Computed values

Rb2HgF4 (I4/mmm, tetragonal), 0.5 GPa
functional: AM05
me*: 0.61 mₑ

cubic gallium nitride
functional: GGA-PBE
mass per unit volume: 5.904 g/cm^3
average nearest-neighbor distance ⟨dNN⟩: 1.970 Å
unit cell dimension a: 4.550 Å
average nearest-neighbor distance at the 4-coordinate N site: 1.970 Å
measured: density = 6.095 g/cm³ (zincblende), a = 4.5 Å (zincblende, 298 K)

ordered Sn0.5Si0.5O2 (Cmmm, orthorhombic)
functional: vdW-DF-cx
theoretical smallest valence-to-conduction band gap at the same k-point: 1.519 eV

ZnMn2Te4 (Fd-3m, cubic)
functional: GGA-PBE
V/N: 27.1 Å³ per atom

MoSiC2 (Ima2, orthorhombic)
functional: GGA-PBEsol
DOS near EF (about ±0.4 eV): 0.489 states/eV per atom

ordered Sn0.25Ge0.75 (R3m, rhombohedral), (11-20) in-plane biaxial strain of +2%
functional: GFN1-xTB (tight binding)
elastic strain energy: 7.204 meV/atom
mean biaxial stress (tension positive): 2.110 GPa

Hf2TiS3Se3 (P3m1, trigonal)
functional: GLLB-SC
reciprocal of the direction-averaged inverse hole effective mass: 0.252 mₑ

CoPt (Pm-3m, cubic)
functional: r²SCAN
theoretical band gap Eg: 0.00 eV
measured: CoPt (P4/mmm): band gap = 0 eV (metallic, no gap)

La2ScAlO6 (P-6m2, hexagonal)
functional: GGA-PBE
reciprocal of the direction-averaged inverse hole effective mass: 2.338 mₑ

barium iron niobate (P4/mmm, tetragonal)
functional: GGA-PBEsol
remark: not the ground state
DOS near EF (about ±0.2 eV): 0.255 states/eV per atom
spin polarization near EF: -43.49 %
max. atomic spin moment ms: 3.302 Bohr magnetons

ordered Mg0.8Zn0.2O (C2/m, monoclinic)
functional: MACE-MPA-0 (machine-learned potential)
bulk modulus K: 152 GPa

fluorite-type PtGa2
functional: MACE-MPA-0 (machine-learned potential)
Hill-averaged shear modulus GH: 16.64 GPa
VRH Young's modulus: 47.01 GPa
single-crystal elastic constant C11: 104.2 GPa
single-crystal elastic constant C12: 82.25 GPa
single-crystal elastic constant C44: 22.02 GPa
Voigt-Reuss-Hill Poisson ratio ν_VRH: 0.412

TiTaC2 (C2/m), +0.75% uniaxial strain along [001]
functional: PET-OMAD-S (machine-learned potential)
elastic strain energy: 0.622 meV/atom
applied uniaxial stress (σ > 0 for tension): 2.657 GPa

Cu3TeS3Cl (R3m, rhombohedral)
functional: GGA-PBE
theoretical smallest valence-to-conduction band gap at the same k-point: 0.964 eV

PbCdS2 (P3m1)
functional: GGA-PBEsol
remark: doubtful
reciprocal of the direction-averaged inverse hole effective mass: 0.736 mₑ

HfVO4 (P-4m2, tetragonal), in the HfSnO4 lattice
functional: r²SCAN
theoretical band gap Eg: 0.00 eV

BiSbTe3 (R3m, rhombohedral), (0001) in-plane biaxial strain of -2.25%
functional: LDA
remark: doubtful: the gap is so narrow that the bands may be crossed or inverted
theoretical smallest valence-to-conduction band gap at the same k-point: 0.135 eV

Pb4C3Ge (P-43m)
functional: LDA
lowest zone-center optical phonon frequency (negative if imaginary): 56.44 1/cm

TiO2 (P3221)
functional: rigid-ion Morse (force field)
remark: without LO-TO splitting
maximum zone-center phonon frequency (no LO-TO splitting): 951 1/cm
measured: TiO2 (rutile, P42/mnm): highest zone-centre phonon = 826 cm⁻¹ (single crystal, B2g mode)

HfZrCN (P4/mmm, tetragonal), 4.5 GPa
functional: GGA-PBE
lowest zone-center optical phonon frequency (negative if imaginary): 187.5 1/cm

ordered GaP0.6As0.4 (R3m, rhombohedral)
functional: r²SCAN
me*: 0.20 mₑ

HfGe2NbO8 (C222, orthorhombic), -1.2% strain applied along the [010] axis
functional: PET-OMat-S (machine-learned potential)
V/N: 12.7 Å³ per atom

TiMn2 (P6_3/mmc, hexagonal)
functional: GGA-PBEsol
DOS near EF (about ±0.4 eV): 1.323 states/eV per atom

K3Cu3As2 (R-3m, rhombohedral), +3% equibiaxial strain in (0001), other strain components zero
functional: GLLB-SC
theoretical smallest valence-to-conduction band gap at the same k-point: 2.984 eV